α-cristobalite SiO2(101) with 4.9 NH2 per nm², etch step (*O)3SiF + H2O(g) → (*O)2SiF(OH) + *OH (H2O breaking the Si-O back bond), 1.63 nm² cell by rev-vdW-DF2//r2SCAN+rVV10 (remark: not checked against measurements; the surface is metastable, as it has a lower form) -> adsorption energy ΔE_ads of the unreacted species (more negative = more strongly bound) -0.47 eV, reaction energy from separated reactants to product -0.21 eV